* MgCuP (No. 194): DFT (LDA) N(E) within ~0.4 eV of EF 0.122 states/eV per atom
* MgHg3Zn2S6 (Cm), neutral S vacancy (next to 3 Hg and 1 Mg), 36-atom cell: WC calculated max. energy gap near EF 1.524 eV, calculated energy of the lowest unoccupied state relative to the highest occupied state 1.524 eV